Calculated properties

In-Ga-Zn oxide (amorphous, 1:3:6 metal atomic ratio), O atom (bonded to 1 In and 3 Zn; 3.21 Å from the defect) at an O vacancy (charge 0; the missing O was bonded to 4 Zn; nearest metals Zn at 1.6 Å, Zn at 1.7 Å, Zn at 1.8 Å, Zn at 1.9 Å and Zn at 2.7 Å) by DFT (r2SCAN) (remark: not checked against measurements; a learned potential made the glass; with the core hole its sign may differ) -> initial-state ΔBE(O 1s) vs. the O mean in the defect-free film 0.17 eV, initial-state O 1s core-level binding energy shift relative to the same atom in the defect-free structure 0.03 eV
amorphous InGaZnO4 of low density (4.75 g/cm³), O atom (bonded to 2 In, 1 Ga and 1 Zn; 3.43 Å from the defect) at an O vacancy holding one H (charge -1; as H on metal; the missing O was bonded to 3 In; nearest metals In at 1.6 Å, In at 1.9 Å, In at 2.1 Å, Zn at 3.0 Å and Zn at 3.3 Å) by DFT (r2SCAN) (remark: not checked against measurements; a learned potential made the glass; it may ionize in a larger cell; metals trap two of the electrons, and in HSE06 such forms are almost never as stable as charge +1; without the cell's charged background, about 0.2 eV higher per unit of positive charge; with the core hole its sign may differ) -> initial-state ΔBE(O 1s) vs. the O mean in the defect-free film 0.41 eV, initial-state O 1s core-level binding energy shift relative to the same atom in the defect-free structure -0.06 eV